## Si3N4(10-10) [P31c]/BaTiO3(110) [P4mm] stack
r2SCAN+rVV10 with HSE06 band edges results
valence band offset E_v(Si3N4) − E_v(BaTiO3): 2.16 eV
conduction band offset E_c(Si3N4) − E_c(BaTiO3): 5.02 eV